formula  symmetry  theory  result  observed
AgBiTe2  P-3m1  HSE06  computed smallest direct band-gap energy Eg,dir 1.16 eV  AgBiTe2 (rocksalt (B1), Fm-3m): band gap = 0.3 eV
VSbO4  I41md  r2SCAN+U  computed smallest direct band-gap energy Eg,dir 1.30 eV  -
orthorhombic Sr2CdAs2  Cmc21, No. 36  HSE06  computed smallest direct band-gap energy Eg,dir 1.25 eV  -
orthorhombic AcSCl  Pnma, No. 62  HSE06  computed smallest direct band-gap energy Eg,dir 4.32 eV  -
orthorhombic K2AuP  Cmcm, No. 63  HSE06  computed smallest direct band-gap energy Eg,dir 1.47 eV; ρ_calc 4.43 g/cm³; energy relative to the most stable decomposition products -54 meV atom⁻¹  -
tetragonal LiMn2FeO4  I-42m, No. 121  r2SCAN+U  computed smallest direct band-gap energy Eg,dir 1.77 eV  -
alpha-CsPbI3  -  HSE06  computed smallest direct band-gap energy Eg,dir 1.80 eV  -
monoclinic HgCl  P21/c, No. 14  r2SCAN+rVV10  computed smallest direct band-gap energy Eg,dir 3.07 eV  -
orthorhombic Na2ZnH4  Fddd, No. 70  PBE  computed smallest direct band-gap energy Eg,dir 3.67 eV  -
hexagonal YHSe  P-6m2, No. 187  r2SCAN+rVV10  computed smallest direct band-gap energy Eg,dir 2.32 eV  -
tetragonal AlAsO4  I-4, No. 82  r2SCAN  computed smallest direct band-gap energy Eg,dir 5.37 eV  -
AlO(OH)  Cm  PBE0  computed smallest direct band-gap energy Eg,dir 8.49 eV; ρ_calc 3.46 g/cm³; energy relative to the most stable decomposition products 32 meV atom⁻¹  AlO(OH) (phase not stated): density = 3.03 g/cm³
tetragonal Pb4Fe5O11  I-4, No. 82  r2SCAN+U  computed smallest direct band-gap energy Eg,dir 1.91 eV  -
monoclinic Rb2CuBr6  C2/c, No. 15  r2SCAN+rVV10  computed smallest direct band-gap energy Eg,dir 0.76 eV  -
monoclinic NaLi3(SO4)2  C2, No. 5  HSE06  computed smallest direct band-gap energy Eg,dir 7.65 eV; ρ_calc 2.43 g/cm³; energy relative to the most stable decomposition products 48 meV atom⁻¹  -
rhombohedral KCu(CN)2  R-3m, No. 166  r2SCAN  computed smallest direct band-gap energy Eg,dir 3.49 eV  -